Computed values

Task: estimate the OFR2 result for a neutral vacancy on the tungsten sublattice (VW) in Be12W (I4/mmm) (52-atom cell, Be-rich growth conditions) (remark: doubtful: it includes the strain energy of another functional's geometry).
Answer: defect formation enthalpy ΔHf 1.57 eV

Q: What does DFT (LDA) give for a neutral vacancy on the selenium sublattice (VSe) in MoS6Se2W3 (P-6m2) (36-atom supercell, elemental reference states) (remark: doubtful: it includes the strain energy of another functional's geometry)?
A: The defect formation enthalpy ΔHf is 2.89 eV.

Q: What does DFT-PBEsol give for a neutral vacancy on the iridium sublattice (VIr) in Ir2Nb3Ru7 (P-4m2) (48-atom supercell, elemental reference states)?
A: The defect formation enthalpy ΔHf is 3.44 eV.

Q: What does SevenNet-0 (machine-learned potential) give for neutral indium on the rhodium site (InRh) in In2Rh3Y3 (P6_3/mcm) (32-atom supercell, elemental reference states)?
A: The defect formation enthalpy ΔHf is 1.44 eV.